DFT results

When the vacancy-H pair (V_Al–H_i) in theta-Al2O3 is calculated with PBE0 (remark: v_Al(-3) may not be converged), the binding energy of the complex (energy released on pairing) for V_Al^{-3} + H_i^{+1} ⇌ (V_Al–H_i)^{-2} is 3.14 eV.